Computed values

1. gaseous CaI2⁻, doublet, anion of: calcium diiodide: ωB97X-D3(BJ) calcium–iodine distance (centre to ligand) 2.876 angstrom, I–Ca–I interatomic angle 120 °